Computed values

Task: estimate the rev-vdW-DF2 result for the splitting of surface-bound SiCl2OC(CH3)(CHC(CH3)(O)) into surface-bound acac and SiCl2 fragments on the NiSi2(111) slab terminated by silicon (acac: acetylacetonate) (remark: not checked against measurements).
Answer: reaction energy for separately adsorbed reactants and products 0.90 eV

Q: What does r2SCAN+rVV10//rev-vdW-DF2 give for the reaction RuO3(OH)* + H* → RuO3* + H2O* on Ru(0001) (remark: this method puts whole depositions too far uphill)?
A: The reaction energy for separately adsorbed reactants and products is 0.25 eV.

Q: What does RPBE//rev-vdW-DF2 give for the reaction Ti(N(CH3)2)3Cp(NH)* → Ti(N(CH3)2)2Cp(NH)* + N(CH3)2* on N/Ti-terminated TiN(100) (remark: this method puts whole depositions too far uphill)?
A: The reaction energy for separately adsorbed reactants and products is -1.30 eV.

Task: estimate the r2SCAN+rVV10 result for the reaction C4H7O* + H2 → butanal + H* at a full inhibitor layer of butanal (bound by butanal → C4H7O* + ½ H2; 5.9 per nm²) on bare Mo(110) (1.54 nm² cell) (remark: this method missed its lab check on layers' densities and losses; the reference surface relaxed to a lower form).
Answer: adsorbed-product state energy with respect to the isolated reactants -0.89 eV, reaction energy from the separated reactants to the separated products 0.95 eV and desorption energy of the gaseous by-product 1.84 eV

Q: What does r2SCAN+rVV10//rev-vdW-DF2 give for the reaction SiHOC(CH3)(CHC(CH3)(O))* → acac* + SiH* on Si-terminated PtSi(011) (axes b < a < c) (acac: acetylacetonate) (remark: not checked against measurements)?
A: The reaction energy for separately adsorbed reactants and products is 0.75 eV.

Task: estimate the optB88-vdW//rev-vdW-DF2 result for CF2O* → CFO* + F* on Ir(111) (remark: not checked against measurements).
Answer: reaction energy for separately adsorbed reactants and products -0.61 eV

Task: estimate the rev-vdW-DF2 result for CHCHCCCH* dissociation into CHCHC* and CHC* on the Ni/Si-terminated NiSi(111) surface (remark: not checked against measurements).
Answer: reaction energy for separately adsorbed reactants and products 0.48 eV

Q: What does rev-vdW-DF2 give for the elementary step CCCCC* + * → CCC* + C2* on Rh(111) (remark: not checked against measurements)?
A: The reaction energy for separately adsorbed reactants and products is 0.18 eV.

Task: estimate the RPBE//rev-vdW-DF2 result for the reaction RuCl2(CO)3* + H* → RuCl(CO)3* + HCl* on Al-terminated RuAl(100) (remark: this method puts whole depositions too far uphill).
Answer: reaction energy for separately adsorbed reactants and products 1.28 eV

Task: estimate the optB88-vdW//r2SCAN+rVV10 result for the reaction HfCp2Cl2 → Hf(C5H5)2Cl* + Cl* (HfCp2Cl2 = dichlorobis(cyclopentadienyl)hafnium) at a full inhibitor layer of bis(dimethylamino)dimethylsilane (bound by SiMe2(NMe2)2 → SiC4H12N* + C2H6N*; 1.3 per nm²) on pristine W(110) (in-plane cell area 1.48 nm²) (remark: not checked against measurements; a product has no bond to the surface, and might desorb; the inhibitors move aside, over an unknown barrier).
Answer: adsorbed-product state energy with respect to the isolated reactants 0.46 eV

Q: What does PBE0-D3(BJ) on r2SCAN+rVV10 geometries give for the reaction Ti-O + H2 → Ti-H + H-O of one molecule with one Ti-O bond in a-TiO2 (a single typical 1.92 Å bond between the attacked Ti (bound to 6 O) and the leaving O (bound to 3 Ti, angles to the bond 97° and 155°)) (remark: the same calculation in r2SCAN+rVV10 missed its lab check on reaction energies; a learned potential made the glass; the search is unsure in glasses with a metal; reducing the cations instead may be far more favourable; the attacked bond doesn't fully break)?
A: The E(product) − E(empty glass) − E(free molecule) is 1.10 eV.

Task: estimate the ωB97M-V//r2SCAN+rVV10 result for the reaction SiH3* + H* → SiH2* + H2(g) (elimination from an adsorbed fragment; the group's H leaves with the other site's H, and its Si atom bonds to that site) at an atom of a step's edge and a top atom bonded to it (Si-SiH3 and C-H) on otherwise H-passivated 4H-SiC(000-1) surface with bilayer-high steps (in-plane supercell area 2.62 nm²) (remark: not checked against measurements).
Answer: reaction energy with products at infinite separation 2.18 eV, ΔE_r to the adsorbed product state, prior to desorption 2.11 eV and desorption energy of the gaseous product 0.07 eV

Task: estimate the RPBE//r2SCAN+rVV10 result for the reaction SiH2* → Si* + H2(g) (elimination from an adsorbed fragment; the group's H leaves with one of its own H atoms) bridging neighbouring atoms of two dimers in one row (Ge and Ge) on otherwise H-terminated 1 ML Ge on Si(001)-(2×1) (in-plane supercell area 2.36 nm²) (remark: not checked against measurements).
Answer: reaction energy with products at infinite separation 0.94 eV, ΔE_r to the adsorbed product state, prior to desorption 0.95 eV and desorption energy of the gaseous product -0.01 eV

Q: What does ωB97M-V//r2SCAN+rVV10 give for the reaction [CH3O3S]* + Ru(EtCp)2 → EtCp* + [CH3O3S]Ru(EtCp) (Ru(EtCp)2 = bis(ethylcyclopentadienyl)ruthenium) at a full inhibitor layer of methanesulfonic acid (bound by MeSO3H + OH* → CH3SO3* + H2O; 0.7 per nm²) on SiOCH, modeled as methylated amorphous SiO2 with 2.8 Si-CH3 and 1.4 OH per nm² (in-plane cell area 1.45 nm²) (remark: not checked against measurements; one patch of a glass that a learned potential made; the slab may have a lower form)?
A: The adsorbed-product state energy with respect to the isolated reactants is 2.13 eV and the reaction energy from the separated reactants to the separated products is 2.59 eV.

Task: estimate the r2SCAN+rVV10//rev-vdW-DF2 result for the reaction Cu(hfac)2* → Cu(hfac)* + hfac* on Al-terminated θ-CuAl2(001) (hfac: hexafluoroacetylacetonate) (remark: this method puts whole depositions too far uphill; the surface itself rearranges).
Answer: reaction energy for separately adsorbed reactants and products -0.97 eV

Task: estimate the rev-vdW-DF2//r2SCAN+rVV10 result for the reaction AsH2* → AsH* + H* (decomposition of an adsorbed fragment; the group's H moves to a surface As atom that is three or more bonds from its site, and its As atom bonds to a surface As atom that is three or more bonds from its site) at two bonded surface atoms (Ga-AsH2 and As-H) on otherwise bare GaAs(110) (in-plane supercell area 1.35 nm²) (remark: not checked against measurements).
Answer: energy of reaction 1.35 eV and ΔE_r to the product at the lowest-energy site found 0.82 eV

Task: estimate the rev-vdW-DF2 result for cleavage of hydrogen from surface-bound CH3CH2CHC, with CH3CHCHC and H both staying adsorbed, on NbSi2(10-12) terminated by silicon (remark: not checked against measurements).
Answer: reaction energy for separately adsorbed reactants and products -0.20 eV

Q: What does optB88-vdW//rev-vdW-DF2 give for the MoSi2(10-11) surface reaction SiBr2Cl* → SiBrCl* + Br* (hexagonal crystal structure, Si-terminated slab) (remark: not checked against measurements; the surface itself rearranges)?
A: The reaction energy for separately adsorbed reactants and products is -0.91 eV.

Task: estimate the r2SCAN+rVV10 result for the reaction O-H* + Hf(MeCp)2Me2 → O-Hf(MeCp)2Me* + CH4 (Hf(MeCp)2Me2 = dimethylbis(methylcyclopentadienyl)hafnium) at a full inhibitor layer of butanethiol (bound by BuSH + OH* → C4H9S* + H2O; 3.3 per nm²) on amorphous HfO2 with 6.7×10¹⁴ OH/cm² (in-plane cell area 1.19 nm²) (remark: not checked against measurements; a surface atom is drawn up, over an unknown barrier; one patch of a glass that a learned potential made).
Answer: adsorbed-product state energy with respect to the isolated reactants -0.40 eV and reaction energy from the separated reactants to the separated products -0.81 eV

Q: What does rev-vdW-DF2 on r2SCAN+rVV10 geometries give for the reaction C=C + HF → C(F)-CH of one molecule with one C=C bond in hydrogenated amorphous carbon with 36 atomic percent hydrogen (simulated as C96H54) (at one 1.34 Å bond picked for a low transition state, with the attacked C bonded to 3 C, and the double bond's other C to 1 H and 2 C at angles of 116° and 128° to the bond) (remark: the same calculation in r2SCAN+rVV10 missed its lab check on reaction energies; the glass is a bond-switching model)?
A: The E(product) − E(empty glass) − E(free molecule) is -0.71 eV.

Task: estimate the rev-vdW-DF2 result for the decomposition of chemisorbed or physisorbed Hf(NH2)Cl to surface-bound Hf(NH2) and Cl on Hf/N-terminated HfN(100) (remark: this method puts whole depositions too far uphill; the program warned about an electronic state).
Answer: reaction energy for separately adsorbed reactants and products 1.04 eV

Q: What does ωB97M-V//r2SCAN+rVV10 give for the etch step HBr(g) → Br (on 1 Zr) + H (on 1 O) (HBr splitting its H-Br bond, starting over Zr and O) on clean (-111) facet of m-ZrO2 (1.33 nm² slab cell) (remark: not checked against measurements)?
A: The ΔE from the separated reactants to the product is -2.22 eV.

Q: What does optB88-vdW//rev-vdW-DF2 give for Ti(C6H6)2* → Ti(C6H6)* + C6H6* on Al-terminated Al3Ti(110) (remark: this method puts whole depositions too far uphill)?
A: The reaction energy for separately adsorbed reactants and products is -1.18 eV.

Task: estimate the optB88-vdW//r2SCAN+rVV10 result for the reaction O-H* + HfCp2Me2 → O-Hf(C5H5)Me2* + CpH (HfCp2Me2 = bis(cyclopentadienyl)dimethylhafnium) on OH-terminated a-MoO3 (4.1 OH/nm²) as a model for molybdenum native oxide (in-plane cell area 1.46 nm²) (remark: not checked against measurements; one patch of a glass that a learned potential made).
Answer: reaction energy from the separated reactants to the separated products -0.89 eV